Simulation summary

We ran PET-MAD corrected by r2SCAN, by classical dynamics on scandium niobium aluminum carbide (Sc₂NbAlC₂) (P6₃/mmc) (temperature: 1600) and found that its average linear CTE (300–1600 K, MD with a DFT-corrected MLIP) is 10.9 ppm/°C.